DFT results

α-cristobalite SiO2(101) at a hydroxyl coverage of 4.9 nm⁻² (one OH per silanol Si), reaction O-GeMe3* + H → O-GeMe2* + CH4 (ligand's removal by a hydrogen atom; following O-H* + GeMe4 → O-GeMe3* + CH4; the grafted Ge is bonded to one O of the surface), computational cell spanning 1.63 nm^2 | r²SCAN+rVV10 | saddle-point distance R(H···C) of the bond formed in the reaction: 1.50 Å | saddle-point distance R(Ge···C) of the bond broken in the reaction: 2.21 Å | lower limit of the transition-state imaginary vibrational frequency: 996 cm⁻¹
vapor-phase conversion of RhH(PF3)3 into RhH2(OH)(PF3)3 via H2O oxidative addition | ωB97M-V//ωB97X-D3(BJ) (remark: this method missed its lab check on transition metals' reaction enthalpies; a species has a lower, rearranged form) | ΔH_r(T = 298 K): 49.9 kJ mol⁻¹ | Δ_rG(100 °C, 1 bar): 109.9 kJ mol⁻¹ | Δ_rG(200 °C, 1 bar): 126.1 kJ mol⁻¹ | Δ_rG(300 °C, 1 bar): 142.1 kJ mol⁻¹ | Δ_rG(400 °C, 1 bar): 158.0 kJ mol⁻¹
hexagonal La2O3 (P-3m1, No. 164), missing O atom next to substitutional Zr on the La site, charge -2, spin 3/2, on the O site with 4 La at a mean 2.39 Å, about C3v symmetry, nucleus: La with 7 O at 2.39 to 2.79 Å, 3.87 Å from the atom with the most spin, mean of 3 alike | DD-PBE0 on HSE06 geometries | local spin population from Voronoi analysis: 0.030 electrons
NiSi (Pnma), Ca on Si's site, rich limits set by the pure elements or spontaneous vacancies, ignoring other compounds | RPBE on r²SCAN geometries (remark: not checked against measurements) | Ca impurity formation energy in the Ni-rich limit, referenced to bulk Ca: 0.72 eV | Ca impurity formation energy in the Si-rich limit, referenced to bulk Ca: 1.65 eV
amorphous Ga-Zn oxide (Ga:Zn = 1:1), Zn atom (bonded to 4 O at 1.92 to 2.13 Å), defect-free, quenched sample 6 | r²SCAN with semicore states (remark: such values missed their lab check; a learned potential made the glass) | ⁶⁷Zn quadrupole coupling C_Q (eQV_zz/h): 32.6 MHz
amorphous oxide with a metal composition of In:Ga:Zn = 1:2:1, O atom (bonded to 2 Ga and 1 Zn; 3.88 Å from the defect) at an O vacancy holding one H (charge -1; as H on metal; the missing O was bonded to 2 In, 1 Ga and 1 Zn; nearest metals Zn at 1.9 Å, In at 2.3 Å, In at 2.3 Å, Ga at 2.5 Å and In at 3.4 Å) | HSE06 on r²SCAN geometries (remark: such values missed their lab check; a learned potential made the glass; it may ionize in a larger cell; metals trap two of the electrons, and in HSE06 such forms are almost never as stable as charge +1) | NQCC C_Q for ¹⁷O: 5.10 MHz
ZrO2 (polar orthorhombic Pca2₁) doped with Zn on 3.12% of the cation sublattice and charge-balanced by vacancies on 1.56% of O sites, biaxially strained (+2%) (111) film, single Zr31ZnO63 SQS, coherent polarization reversal, O-crossing path through Pbcm (cation planes traversed) | GGA-PBEsol (remark: not checked against measurements) | energy barrier to polarisation reversal, ΔE_b: 140.3 meV per formula unit | energy offset of the reversed-polarization state from the starting state, without dopant migration: -2.0 meV per formula unit | P_s = ΔP/2 along the c axis: 70.0 μC cm⁻²
Hf0.5Zr0.5O2 in the tetragonal P42/nmc structure with Sc replacing 3.12% of the cations and F replacing 1.56% of the anions, fully relaxed, single Zr16Hf15ScO63F SQS | r²SCAN+rVV10 (remark: not checked against measurements) | isotropic aggregate bulk modulus, (K_V + K_R)/2: 197 GPa | G_VRH: 70 GPa
Hf (P6_3/mmc, No. 194), bound vacancy–carbon pair, C in 6-fold Hf coordination | PBEsol on rescaled r²SCAN geometries (remark: not checked against measurements; a site further from the vacancy may bind it more) | ZPE-uncorrected E_bind(C_i–vacancy) with attraction taken as positive: -0.05 eV | C–vacancy binding energy (relative to interstitial C, positive for attraction, with r2SCAN ZPE correction): -0.05 eV
4H-SiC, substitutional La on the Si site, quasicubic silicon position in the 4H lattice, uncharged, spin magnetic moment 1 μ_B | r²SCAN | smallest eigenvalue of the on-site force-constant matrix of La: 15.7 eV/Å² | on-site IFC of La (intermediate axis): 16.8 eV/Å² | on-site spring constant k_max of lanthanum in the direction of greatest stiffness: 19.8 eV/Å²
one N atom on free-standing monolayer h-BN with a six-atom pore (one ring) whose 6 edge atoms are each terminated by one H, sitting at the deepest site available to it | RPBE-D3(0) on r²SCAN+rVV10 geometries (remark: a lower state that displaces an atom of the sheet isn't counted) | total spin magnetic moment: 1 μ_B
HfO2 (Pca21), F on O's site next to Zr on Hf's site, charge 0, spin 1/2, on the O site with 3 Hf at a mean 2.10 Å, about C1 symmetry, nucleus: Hf with 7 O at 2.05 to 2.23 Å, 3.38 Å from the atom with the most spin | HSE (remark: hardly checked against measurements for such a metal; the electron may be partly the host's own; the isotropic part lacks core polarization) | ¹⁷⁷Hf Fermi contact hyperfine interaction: 25.0 MHz | ¹⁷⁷Hf anisotropic hyperfine parameter b (A∥ = a + 2b): -0.78 MHz